First-principles data

Compound	Symmetry	Case	Functional	Remark	Result
InAl5P4Bi2	P3m1	-	SCAN	-	electronic density of states near the Fermi level (within about 0.4 eV) 0.167 states/eV per atom
CoAl2	Fm-3m	-	DFT (PBEsol)	-	electronic density of states near the Fermi level (within about 0.4 eV) 0.595 states/eV per atom; polycrystalline shear modulus in the Voigt-Reuss-Hill approximation 50.40 GPa; VRH Young's modulus 133.3 GPa; C11 202.8 GPa; C12 86.65 GPa; C44 45.86 GPa
Sc6AlGaN2	Fm-3m	-	DFT (PBEsol)	-	electronic density of states near the Fermi level (within about 0.4 eV) 0.432 states/eV per atom; polycrystalline shear modulus in the Voigt-Reuss-Hill approximation 93.16 GPa; VRH Young's modulus 221.3 GPa; highest Γ-point phonon frequency of the simulation cell 528.1 1/cm; mixing energy relative to Sc3GaN and Sc3AlN in the Pm-3m structure 0.964 meV/atom; Poisson's ratio (Hill) 0.188
Pt4S2Se5Te	P3m1	+0.5% biaxial strain in the (0001) plane	HSE06+D3(BJ)	doubtful: it relaxed to a cell whose proportions differ from the given one's by over 8%	electronic density of states near the Fermi level (within about 0.4 eV) 0.209 states/eV per atom; total energy per atom referenced to zero strain 0.614 meV/atom; ⟨σ∥⟩ (tension positive) 1.064 GPa
ZrSe	P63/mmc	-	rev-vdW-DF2	-	electronic density of states near the Fermi level (within about 0.4 eV) 0.397 states/eV per atom; total energy with respect to the P-6m2 structure 68.41 meV/atom
HfGeSe4	I41/a	-	AM05	-	electronic density of states near the Fermi level (within about 0.4 eV) 0.286 states/eV per atom
YSc6N7	I4/mmm	-	DFT-LDA	-	electronic density of states near the Fermi level (within about 0.4 eV) 0.046 states/eV per atom
RhCo5Nb2	I4/mmm	-	r2SCAN meta-GGA	-	electronic density of states near the Fermi level (within about 0.4 eV) 0.815 states/eV per atom; highest Γ-point phonon frequency of the simulation cell 290.5 1/cm; mixing energy relative to NbRh3 and NbCo3 in the Pm-3m structure 26.99 meV/atom
NbHfZr2Se8	C2/m	+1% biaxial strain in the (100) plane	r2SCAN meta-GGA	-	electronic density of states near the Fermi level (within about 0.4 eV) 0.345 states/eV per atom
Pb3Ga2La4Ge3	C2	-	r2SCAN meta-GGA	-	electronic density of states near the Fermi level (within about 0.4 eV) 0.455 states/eV per atom
Al2ZnZr	Cmmm	-	DFT (PBEsol)	-	electronic density of states near the Fermi level (within about 0.4 eV) 0.266 states/eV per atom; highest Γ-point phonon frequency of the simulation cell 349.4 1/cm
In2Hg3ZnY6	I4mm	-	r2SCAN meta-GGA	-	electronic density of states near the Fermi level (within about 0.4 eV) 0.695 states/eV per atom; highest Γ-point phonon frequency of the simulation cell 172.0 1/cm; mixing energy relative to Y3Zn2In and Y3Hg2In in the P4/mmm structure 5.444 meV/atom
Al8AuPt3	Pm-3m	-	rev-vdW-DF2	-	electronic density of states near the Fermi level (within about 0.4 eV) 0.373 states/eV per atom
Al2Pt3Ca	P6/mmm	-	optB86b-vdW	doubtful	electronic density of states near the Fermi level (within about 0.4 eV) 0.268 states/eV per atom
Pt5S3Se5Te2	P3m1	at 2 GPa	optB88-vdW	-	electronic density of states near the Fermi level (within about 0.4 eV) 0.292 states/eV per atom
Mo5Si	Cmmm	-	DFT (PBEsol)	-	electronic density of states near the Fermi level (within about 0.4 eV) 0.784 states/eV per atom; highest Γ-point phonon frequency of the simulation cell 308.3 1/cm
Pt2S2SeTe	Pm	-	vdW-DF3-opt1	-	electronic density of states near the Fermi level (within about 0.4 eV) 0.268 states/eV per atom
AlAg4	I4/m	-	HISS	-	electronic density of states near the Fermi level (within about 0.4 eV) 0.243 states/eV per atom
Cu3Al	P4/mmm	-	DFT-LDA	-	electronic density of states near the Fermi level (within about 0.4 eV) 0.291 states/eV per atom
Zn2AgCu3Y	Fmm2	-	DFT (PBEsol)	-	electronic density of states near the Fermi level (within about 0.4 eV) 0.420 states/eV per atom; polycrystalline shear modulus in the Voigt-Reuss-Hill approximation 37.80 GPa; VRH Young's modulus 102.0 GPa; highest Γ-point phonon frequency of the simulation cell 259.8 1/cm; mixing energy relative to YCu4Zn2 and YAg4Zn2 in the I4/mmm structure 20.20 meV/atom; Poisson's ratio (Hill) 0.349
Sn8PbGe	P4/m	-	HSE06 hybrid DFT	doubtful	electronic density of states near the Fermi level (within about 0.4 eV) 0.387 states/eV per atom
Co4ScMg	F-43m	-	DFT-LDA	-	electronic density of states near the Fermi level (within about 0.4 eV) 1.305 states/eV per atom; spin polarisation in the vicinity of the Fermi level -46.74 %; highest spin moment of any atom 1.121 μB
Ca8Cu3Ag	P422	-	DFT (PBEsol)	doubtful	electronic density of states near the Fermi level (within about 0.4 eV) 0.782 states/eV per atom
Sn3Rh4Nb4Sb	P-43m	-0.5% biaxial strain in the (111) plane	optB88-vdW	-	electronic density of states near the Fermi level (within about 0.4 eV) 0.900 states/eV per atom
WNb2TaO6	R3	-	r2SCAN meta-GGA	-	electronic density of states near the Fermi level (within about 0.4 eV) 0.568 states/eV per atom; highest Γ-point phonon frequency of the simulation cell 595.2 1/cm
Al3RhTa2	P63/mmc	-	DFT (PBEsol)	-	electronic density of states near the Fermi level (within about 0.4 eV) 0.571 states/eV per atom; polycrystalline shear modulus in the Voigt-Reuss-Hill approximation 109.8 GPa; VRH Young's modulus 275.7 GPa; C11 322.9 GPa; C12 100.9 GPa; C13 127.7 GPa
CdBa4	P-1	-	DFT (PBEsol)	-	electronic density of states near the Fermi level (within about 0.4 eV) 1.292 states/eV per atom; highest Γ-point phonon frequency of the simulation cell 89.79 1/cm
Al5W	P6322	-	DFT (PBEsol)	-	electronic density of states near the Fermi level (within about 0.4 eV) 0.186 states/eV per atom
AlNb2TaB8	P6/mmm	-	HISS+SOC	-	electronic density of states near the Fermi level (within about 0.4 eV) 0.205 states/eV per atom
Pb5SnPt6	R32	-	r2SCAN meta-GGA	-	electronic density of states near the Fermi level (within about 0.4 eV) 0.424 states/eV per atom
BiFe2SbO8	Immm	+1.6% uniaxial strain along [100]	BLYP	-	electronic density of states near the Fermi level (within about 0.4 eV) 0.264 states/eV per atom; highest spin moment of any atom 3.817 μB
GaAl3Ag4Zr4	Imm2	-	HSE06 hybrid DFT	-	electronic density of states near the Fermi level (within about 0.4 eV) 0.497 states/eV per atom